Computed values

Q: What does evGW0@PBEsol give for the neutral Vac_{Ge} defect in GeSe2 (germanium(IV) selenide) (I-42d, tetragonal) (supercell size: 30 atoms)?
A: The calculated largest gap near E_F is 2.755 eV and the calculated E_LUMO − E_HOMO is 2.755 eV.
In experiments on undoped GeSe2 (amorphous), the optical gap is 2.24 eV (298 K, approximate).

Q: What does r2SCAN meta-GGA give for Cs5AgBr4(110) surface (I4/mmm, tetragonal) (7.2 Å thick)?
A: The average distance from each atom to its closest neighbor is 3.602 Å, the slab thickness between the outermost nuclei is 3.869 Å and the shortest interatomic distance is 3.578 Å.

Task: estimate the OFR2 result for TiPt4Au4 (Cm, monoclinic).
Answer: average DOS within approximately ±0.4 eV of the Fermi level 0.407 states/eV per atom

Q: What does DFT (PBEsol) give for SrMn2SiGe (Cmcm, orthorhombic) (remark: doubtful: it relaxed to a cell whose proportions differ from the given one's by over 8%)?
A: The formation energy is -0.33 eV atom⁻¹.

Q: What does HSE06 hybrid DFT give for BaMg2Si2(100) surface (I4/mmm, tetragonal) (6.9 Å thick)?
A: The calculated band gap is 0.00 eV.

Task: estimate the r2SCAN meta-GGA result for a neutral Al vacancy (site 2 of 5) in GaAl5N5P (Cm) (36-atom cell, from the pure elements).
Answer: formation energy 2.59 eV

Task: estimate the r2SCAN meta-GGA result for TiMn2Al (P4/mmm) (remark: doubtful).
Answer: average DOS within approximately ±0.4 eV of the Fermi level 0.546 states/eV per atom, spin polarization P close to the Fermi level -30.88 % and max. atomic spin moment m_s 2.562 μB

Task: estimate the DFT (PBEsol) result for TiCo2Ni3Al4 (P4mm, tetragonal).
Answer: average DOS within approximately ±0.4 eV of the Fermi level 0.669 states/eV per atom

Q: What does r2SCAN meta-GGA give for the O_{N} defect in La3NTe3 (C2/m, monoclinic) (on 1 of 4 sublattice sites)?
A: The substitutional energy is -2.47 eV.

Task: estimate the r²SCAN+SOC result for SrCa2Ga2 (I4/mmm, tetragonal).
Answer: average DOS within approximately ±0.2 eV of the Fermi level 0.739 states/eV per atom

Task: estimate the HISS+SOC result for a (110)-oriented film of MgScZr2 (approx. thickness 9 Å, Li instead of the outermost Mg).
Answer: work function 3.47 eV

Task: estimate the HSE06 hybrid DFT result for Nb10Mo (C2/m, monoclinic) (remark: doubtful: it includes the strain energy of another functional's geometry).
Answer: formation energy -0.02 eV atom⁻¹

Task: estimate the r2SCAN meta-GGA result for the neutral Vac_{Fe} defect (site 1 of 3) in Sr4RuFe3O12 (P4/mmm, tetragonal) (40-atom cell, chemical potentials of the pure elements) (remark: doubtful).
Answer: formation energy 5.87 eV

Q: What does DFT (PBEsol) give for a (100) film of AgIn (about 13 Å thick (on the ordered crystal's own axes), with Al for the outermost In)?
A: The average distance from each atom to its closest neighbor is 2.739 Å, the thickness t measured between outermost atomic centres is 9.945 Å and the nearest-neighbour distance from a substitution site to the rest of the slab is 2.614 Å.

Q: What does BLYP give for the Na_{Ta} defect in M'-type yttrium orthotantalate (Na doping level: 25%)?
A: The net magnetic moment of the simulation cell (spin only) is 4 μB and the max. atomic spin moment m_s is 0.626 μB.

Q: What does GW (G₀W₀@r²SCAN) give for the neutral Vac_{Cl} defect in CsSbCl6 (caesium hexachloroantimonate) (R-3, rhombohedral) (supercell size: 32 atoms)?
A: The calculated E_LUMO − E_HOMO is 2.490 eV.

Task: estimate the PET-OMat-S (machine-learned potential) result for HfTiSi (P4/nmm).
Answer: minimum optical phonon frequency ω_min at the Γ point (imaginary modes negative) 98.39 1/cm

Task: estimate the DFT (PBEsol) result for the Cu_{Mg} defect (13-fold site) in Mg6CoSn2 (P-62m, hexagonal) (on 1 of 18 sublattice sites).
Answer: average DOS within approximately ±0.4 eV of the Fermi level 0.481 states/eV per atom

Q: What does DFT (PBEsol) give for Sc2InGa2N5(100) surface (C2/m, monoclinic) (10.4 Å thick)?
A: The surface energy σ is 1.55 J/m2.

Task: estimate the r2SCAN meta-GGA result for a (110) film of In2PSb (about 9 Å thick, with As for the outermost P).
Answer: conduction band minimum below the vacuum level 3.73 eV

Task: estimate the r2SCAN meta-GGA result for Pt4Cu5Al(100) surface (P-1, triclinic) (8.4 Å thick).
Answer: work function 4.85 eV

Task: estimate the DFT (PBEsol) result for Ti6BP2(10-10) surface (P-62m, hexagonal) (5.6 Å thick).
Answer: work function 3.93 eV

Q: What does HSE06 hybrid DFT give for BiSbO4 (bismuth antimonate) (I41/a, tetragonal)?
A: The formation energy is -1.22 eV atom⁻¹.

Q: What does HSE06 hybrid DFT give for Ir4Cu3O12 (Im-3) (remark: doubtful: the run may have ended in a false, metastable or unconverged electronic or spin state)?
A: The average DOS within approximately ±0.4 eV of the Fermi level is 0.411 states/eV per atom.